{"formula": "In0.5Ga0.5As/In0.5Al0.5As on In0.375Al0.625As(001)", "xc": "HSE06 with spin–orbit coupling", "conduction band offset Ec(second layer) − Ec(first layer) [eV]": 0.492, "valence band offset Ev(first layer) − Ev(second layer) [eV]": 0.272, "computed bandgap of the first layer [eV]": 0.703, "computed bandgap of the second layer [eV]": 1.47}
{"formula": "Zn0.3125Cd0.6875Se/Hg0.1875Cd0.4375Mg0.375S0.9375Se0.0625 on InP(001)", "xc": "HSE06 with spin–orbit coupling", "conduction band offset Ec(second layer) − Ec(first layer) [eV]": 0.0845, "valence band offset Ev(first layer) − Ev(second layer) [eV]": 0.627, "computed bandgap of the first layer [eV]": 1.56, "computed bandgap of the second layer [eV]": 2.27}
{"formula": "interface of In₀.₁₂₅Al₀.₅₆₂₅Ga₀.₃₁₂₅As with InₓAl₁₋ₓAs (x = 0.5625) on a (001) InP substrate", "xc": "HSE06 with spin–orbit coupling", "conduction band offset Ec(second layer) − Ec(first layer) [eV]": -0.249, "valence band offset Ev(first layer) − Ev(second layer) [eV]": 0.0539, "computed bandgap of the first layer [eV]": 1.49, "computed bandgap of the second layer [eV]": 1.29}
{"formula": "interface of GaSb with In₀.₇₅Al₀.₂₅As₀.₄₃₇₅Sb₀.₅₆₂₅ on a (001) GaSb substrate", "xc": "HSE06 with spin–orbit coupling", "conduction band offset Ec(second layer) − Ec(first layer) [eV]": -0.308, "valence band offset Ev(first layer) − Ev(second layer) [eV]": 0.216, "computed bandgap of the first layer [eV]": 0.589, "computed bandgap of the second layer [eV]": 0.497}
{"formula": "In0.3125Ga0.6875Sb/In0.5Al0.5Sb on In0.25Al0.75Sb(001)", "xc": "HSE06 with spin–orbit coupling", "conduction band offset Ec(second layer) − Ec(first layer) [eV]": 0.597, "valence band offset Ev(first layer) − Ev(second layer) [eV]": 0.192, "computed bandgap of the first layer [eV]": 0.255, "computed bandgap of the second layer [eV]": 1.04}
{"formula": "interface of Hg₀.₂₅Mg₀.₇₅Se₀.₆₂₅Te₀.₃₇₅ with CdSe₁₋ₓTeₓ (x = 0.4375) on a (001) CdS₀.₅Te₀.₅ substrate", "xc": "HSE06 with spin–orbit coupling", "conduction band offset Ec(second layer) − Ec(first layer) [eV]": -0.338, "valence band offset Ev(first layer) − Ev(second layer) [eV]": -0.325, "computed bandgap of the first layer [eV]": 1.80, "computed bandgap of the second layer [eV]": 1.13}
{"formula": "In0.0625Ga0.9375Sb/InAs0.75Sb0.25 on In0.0625Ga0.9375Sb(001)", "xc": "HSE06 with spin–orbit coupling", "conduction band offset Ec(second layer) − Ec(first layer) [eV]": -0.740, "valence band offset Ev(first layer) − Ev(second layer) [eV]": 0.321, "computed bandgap of the first layer [eV]": 0.478, "computed bandgap of the second layer [eV]": 0.0585}
{"formula": "interface of AlₓGa₁₋ₓN (x = 0.25) with AlₓGa₁₋ₓN (x = 0.6875) on a (0001) AlN substrate", "xc": "HSE06 with spin–orbit coupling", "conduction band offset Ec(second layer) − Ec(first layer) [eV]": 0.570, "computed bandgap of the first layer [eV]": 3.86, "computed bandgap of the second layer [eV]": 4.80}
{"formula": "interface of AlAs₁₋ₓPₓ (x = 0.3125) with AlₓGa₁₋ₓAs (x = 0.8125) on a (001) GaAs substrate", "xc": "HSE06 with spin–orbit coupling", "conduction band offset Ec(second layer) − Ec(first layer) [eV]": 0.255, "valence band offset Ev(first layer) − Ev(second layer) [eV]": -0.217, "computed bandgap of the first layer [eV]": 1.93, "computed bandgap of the second layer [eV]": 1.97}
{"formula": "Al0.375Ga0.625N/AlN on AlN(0001)", "xc": "HSE06 with spin–orbit coupling", "conduction band offset Ec(second layer) − Ec(first layer) [eV]": 0.968, "computed bandgap of the first layer [eV]": 4.13, "computed bandgap of the second layer [eV]": 5.64}
{"formula": "GaAs/Al0.125Ga0.875As0.6875P0.3125 on GaAs(001)", "xc": "HSE06 with spin–orbit coupling", "conduction band offset Ec(second layer) − Ec(first layer) [eV]": 0.233, "valence band offset Ev(first layer) − Ev(second layer) [eV]": 0.156, "computed bandgap of the first layer [eV]": 1.30, "computed bandgap of the second layer [eV]": 1.69}
{"formula": "interface of InP with ZnₓMg₁₋ₓSe (x = 0.1875) on a (110) InP substrate", "xc": "HSE06 with spin–orbit coupling", "remark": "this method failed a lab check: barrier for electrons", "conduction band offset Ec(second layer) − Ec(first layer) [eV]": 0.627}
{"formula": "GaAs0.9375Sb0.0625/Ge0.875Sn0.125 on Ge(110)", "xc": "HSE06 with spin–orbit coupling", "remark": "this method failed a lab check: barrier for electrons", "conduction band offset Ec(second layer) − Ec(first layer) [eV]": -0.150}
{"formula": "interface of ZnₓCd₁₋ₓS (x = 0.375) with Ge on a (110) GaAs substrate", "xc": "HSE06 with spin–orbit coupling", "remark": "this method failed a lab check: barrier for electrons", "conduction band offset Ec(second layer) − Ec(first layer) [eV]": 0.274}
{"formula": "interface of CdTe with CdₓMg₁₋ₓTe (x = 0.3125) on a (001) CdTe substrate", "xc": "HSE06 with spin–orbit coupling", "conduction band offset Ec(second layer) − Ec(first layer) [eV]": 0.618, "valence band offset Ev(first layer) − Ev(second layer) [eV]": 0.429, "computed bandgap of the first layer [eV]": 1.27, "computed bandgap of the second layer [eV]": 2.31}
{"formula": "interface of InP with In₀.₇₅Ga₀.₂₅As₀.₆₂₅P₀.₃₇₅ on a (110) InP substrate", "xc": "HSE06 with spin–orbit coupling", "conduction band offset Ec(second layer) − Ec(first layer) [eV]": -0.235, "valence band offset Ev(first layer) − Ev(second layer) [eV]": -0.326, "computed bandgap of the first layer [eV]": 1.38, "computed bandgap of the second layer [eV]": 0.824}
{"formula": "interface of InₓAl₁₋ₓN (x = 0.1875) with GaN on a (0001) GaN substrate", "xc": "HSE06 with spin–orbit coupling", "conduction band offset Ec(second layer) − Ec(first layer) [eV]": -0.311, "computed bandgap of the first layer [eV]": 3.67, "computed bandgap of the second layer [eV]": 3.22}
{"formula": "In0.5Ga0.5As0.875P0.125/InP on InP(001)", "xc": "HSE06 with spin–orbit coupling", "conduction band offset Ec(second layer) − Ec(first layer) [eV]": 0.225, "valence band offset Ev(first layer) − Ev(second layer) [eV]": 0.412, "computed bandgap of the first layer [eV]": 0.747, "computed bandgap of the second layer [eV]": 1.38}
{"formula": "In0.9375Al0.0625As0.875Sb0.125/In0.8125Al0.1875As0.5Sb0.5 on GaSb(001)", "xc": "HSE06 with spin–orbit coupling", "conduction band offset Ec(second layer) − Ec(first layer) [eV]": 0.433, "valence band offset Ev(first layer) − Ev(second layer) [eV]": -0.250, "computed bandgap of the first layer [eV]": 0.250, "computed bandgap of the second layer [eV]": 0.433}
{"formula": "interface of AlₓGa₁₋ₓAs (x = 0.9375) with In₀.₅Al₀.₅As₀.₃₇₅P₀.₆₂₅ on a (001) In₀.₅Al₀.₅As₀.₃₇₅P₀.₆₂₅ substrate", "xc": "HSE06 with spin–orbit coupling", "conduction band offset Ec(second layer) − Ec(first layer) [eV]": 0.0873, "valence band offset Ev(first layer) − Ev(second layer) [eV]": 0.0755, "computed bandgap of the first layer [eV]": 1.85, "computed bandgap of the second layer [eV]": 2.02}
{"formula": "ZnSe0.6875Te0.3125/Hg0.0625Zn0.5625Cd0.375Se0.9375Te0.0625 on MgSe(110)", "xc": "HSE06 with spin–orbit coupling", "conduction band offset Ec(second layer) − Ec(first layer) [eV]": -0.439, "valence band offset Ev(first layer) − Ev(second layer) [eV]": 0.338, "computed bandgap of the first layer [eV]": 1.60, "computed bandgap of the second layer [eV]": 1.50}
{"formula": "Si0.65625Ge0.34375/Ge on Ge0.90625Sn0.09375(001)", "xc": "HSE06 with spin–orbit coupling", "conduction band offset Ec(second layer) − Ec(first layer) [eV]": 0.478, "valence band offset Ev(first layer) − Ev(second layer) [eV]": -0.310, "computed bandgap of the first layer [eV]": 0.337, "computed bandgap of the second layer [eV]": 0.506}
{"formula": "interface of CdSe with Zn₀.₄₃₇₅Cd₀.₁₈₇₅Mg₀.₃₇₅Se on a (001) Zn₀.₁₂₅Cd₀.₈₇₅Se substrate", "xc": "HSE06 with spin–orbit coupling", "conduction band offset Ec(second layer) − Ec(first layer) [eV]": 0.679, "valence band offset Ev(first layer) − Ev(second layer) [eV]": 0.188, "computed bandgap of the first layer [eV]": 1.37, "computed bandgap of the second layer [eV]": 2.24}
{"formula": "interface of InAs₁₋ₓSbₓ (x = 0.0625) with InₓAl₁₋ₓSb (x = 0.125) on a (110) In₀.₁₂₅Al₀.₈₇₅Sb substrate", "xc": "HSE06 with spin–orbit coupling", "remark": "a layer has next to no gap", "conduction band offset Ec(second layer) − Ec(first layer) [eV]": 1.60, "valence band offset Ev(first layer) − Ev(second layer) [eV]": -0.123, "computed bandgap of the first layer [eV]": 0.0137, "computed bandgap of the second layer [eV]": 1.49}
{"formula": "interface of Si₁₋ₓGeₓ (x = 0.46875) with Ge on a (110) Si₀.₂₅Ge₀.₇₅ substrate", "xc": "HSE06 with spin–orbit coupling", "conduction band offset Ec(second layer) − Ec(first layer) [eV]": 0.137, "valence band offset Ev(first layer) − Ev(second layer) [eV]": -0.446, "computed bandgap of the first layer [eV]": 0.955, "computed bandgap of the second layer [eV]": 0.646}
{"formula": "interface of Ge with Si₀.₇₁₈₇₅Ge₀.₁₅₆₂₅Sn₀.₁₂₅ on a (110) Si₀.₁₈₇₅Ge₀.₈₁₂₅ substrate", "xc": "HSE06 with spin–orbit coupling", "conduction band offset Ec(second layer) − Ec(first layer) [eV]": -0.260, "valence band offset Ev(first layer) − Ev(second layer) [eV]": 0.417, "computed bandgap of the first layer [eV]": 0.662, "computed bandgap of the second layer [eV]": 0.819}
{"formula": "interface of GaAs with In₀.₀₆₂₅Ga₀.₉₃₇₅As₀.₈₇₅P₀.₁₂₅ on a (001) GaAs substrate", "xc": "HSE06 with spin–orbit coupling", "conduction band offset Ec(second layer) − Ec(first layer) [eV]": -0.0138, "valence band offset Ev(first layer) − Ev(second layer) [eV]": 0.0364, "computed bandgap of the first layer [eV]": 1.30, "computed bandgap of the second layer [eV]": 1.33}
{"formula": "Cd0.625Mg0.375S0.4375Te0.5625/Hg0.6875Zn0.3125Se on GaSb(001)", "xc": "HSE06 with spin–orbit coupling", "conduction band offset Ec(second layer) − Ec(first layer) [eV]": -1.31, "valence band offset Ev(first layer) − Ev(second layer) [eV]": -0.153, "computed bandgap of the first layer [eV]": 1.77, "computed bandgap of the second layer [eV]": 0.301}
{"formula": "BaZrO3/Ba0.5Ca0.5Zr0.25Hf0.75O3 on BaZrO3(001)", "xc": "a dielectric-dependent hybrid with spin–orbit coupling", "remark": "this method failed a lab check: barrier for electrons", "conduction band offset Ec(second layer) − Ec(first layer) [eV]": 0.508}
{"formula": "interface of InₓGa₁₋ₓAs (x = 0.5) with InAs₁₋ₓPₓ (x = 0.1875) on a (001) InP substrate", "xc": "HSE06 with spin–orbit coupling", "conduction band offset Ec(second layer) − Ec(first layer) [eV]": -0.0933, "valence band offset Ev(first layer) − Ev(second layer) [eV]": -0.0480, "computed bandgap of the first layer [eV]": 0.652, "computed bandgap of the second layer [eV]": 0.511}
{"formula": "interface of La₀.₅Bi₀.₅Ga₀.₅Y₀.₅O₃ with LaGaₓY₁₋ₓO₃ (x = 0.5) on a (001) KTaO₃ substrate", "xc": "a dielectric-dependent hybrid with spin–orbit coupling", "remark": "this method failed a lab check: barrier for electrons", "conduction band offset Ec(second layer) − Ec(first layer) [eV]": 2.10}
{"formula": "interface of AlₓGa₁₋ₓSb (x = 0.625) with AlₓGa₁₋ₓSb (x = 0.8125) on a (001) Al₀.₈₁₂₅Ga₀.₁₈₇₅Sb substrate", "xc": "HSE06 with spin–orbit coupling", "conduction band offset Ec(second layer) − Ec(first layer) [eV]": 0.0468, "valence band offset Ev(first layer) − Ev(second layer) [eV]": 0.0956, "computed bandgap of the first layer [eV]": 1.30, "computed bandgap of the second layer [eV]": 1.44}